A Zr_Hf-La_Hf pair in baddeleyite-type HfO₂ (charge -1) was studied in r2SCAN meta-GGA, where its Bader charge of O (one atom 3.1 Å from the defect's centre) equals -1.35 e, its Bader charge of Hf (one atom 3.2 Å from the defect's centre) equals 2.63 e, its Bader charge of O (one atom 3.4 Å from the defect's centre) equals -1.35 e, its Bader charge of O (one atom 3.8 Å from the defect's centre) equals -1.36 e, its Bader charge of O (one atom 3.9 Å from the defect's centre) equals -1.34 e and its Bader charge of O (one atom 4.1 Å from the defect's centre) equals -1.36 e.